AuBi2Sb (No. 166), neutral Bi vacancy, 28-atom cell
functional: PBEsol
DOS within ~0.4 eV of E_F: 0.490 states/eV per atom

BaHgAsF (No. 129), (100) surface, 6.7 Å film
functional: PBEsol+D3(BJ)
electron affinity χ: 2.60 eV

NaRuPb2O6 (No. 14), (001) surface, 4.0 Å film
functional: HSE06
VBM depth below vacuum: 6.07 eV

K2Pd3Te4 (No. 69), (110) surface, 11.4 Å film
functional: PET-MAD-S 1.6 (machine-learned potential)
surface energy γ: 0.57 J/m^2

PdRh4Pt3Ag4 (Cm)
functional: HSE06
DOS within ~0.4 eV of E_F: 0.784 states/eV per atom
mixing energy relative to RhPtAg and PdRhAg in the P2/m structure: -5.951 meV per atom

TiZrTaSe6, Sn on the Ti site in a sheet, 1 in 4
functional: optPBE-vdW
theoretical widest band gap in the vicinity of the Fermi level: 0.215 eV
theoretical gap between the highest occupied and lowest unoccupied levels: 0.000 eV

ZnO2 (No. 225)
functional: MACE-MPA-0 (machine-learned potential)
volume: 10.5 Å³ per atom

W5Mo3 (No. 155), (10-10) surface, 6.1 Å film
functional: r2SCAN
DOS within ~0.2 eV of E_F: 0.908 states/eV per atom

CoNi2Cu (No. 166), (11-20) surface, 3.7 Å film
functional: PBEsol
DOS within ~0.2 eV of E_F: 1.364 states/eV per atom
spin polarization near the Fermi level: -75.13 %
maximum local spin moment: 1.952 Bohr magnetons

La2Pd2Bi (No. 127)
functional: HISS
DOS within ~0.4 eV of E_F: 0.475 states/eV per atom

TaReSi (No. 157), neutral Si vacancy (9-fold site), 27-atom cell
functional: vdW-DF3-opt2
DOS within ~0.4 eV of E_F: 0.442 states/eV per atom

Hf5Zr2C3N4 (Cm), Ti substituting for Zr (next to 3 C and 3 N), 1 in 6
functional: r2SCAN
DOS within ~0.4 eV of E_F: 0.239 states/eV per atom

Ca3Pd4Bi2 (C2/m), (001) surface, 8.9 Å film
functional: HSE06
DOS within ~0.2 eV of E_F: 0.229 states/eV per atom

NaAcPb2S4 (No. 139)
functional: r²SCAN+SOC
remark: doubtful: it includes the strain energy of another functional's geometry
ΔE_f: -1.36 eV/atom

Ba2InPbP (No. 11)
functional: BEEF-vdW
DOS within ~0.2 eV of E_F: 0.134 states/eV per atom

CoVO4 (No. 63), (110) surface, 13.5 Å film
functional: r²SCAN+rVV10
remark: doubtful: the run may have ended in a false, metastable or unconverged electronic or spin state
maximum local spin moment: 3.014 Bohr magnetons